Simulation summary

Q: What does RPBE give for Zr4Co7Ge6(111) surface [Im-3m]?
A: The E_ads(H) from RPBE is -0.71 eV.

Q: What does r2SCAN meta-GGA give for NaTi2(AsO4)3 [R-3c]?
A: The ΔEf is -2.09 eV/atom.

Task: estimate the r2SCAN meta-GGA result for SrCuSeF [P4/nmm].
Answer: ΔEf -2.26 eV/atom

Q: What does r2SCAN meta-GGA give for MgSnF6 [R-3]?
A: The volume per atom is 13.4 Å³ per atom.